PET-MAD-S 1.6 (machine-learned potential) predicts that tetragonal Al₂SnSe [I4̄2d] has a G_H of 25.51 GPa, a VRH-averaged elastic modulus E of 65.67 GPa, an elastic modulus C11 of 70.97 GPa, an elastic modulus C12 of 41.86 GPa, an elastic modulus C13 of 39.44 GPa and an elastic modulus C33 of 79.97 GPa.
MACE-MPA-0 (machine-learned potential) gives Mn3GaN [P4/mmm] (remark: not the ground state) a formation energy from the elements of -0.37 eV atom⁻¹.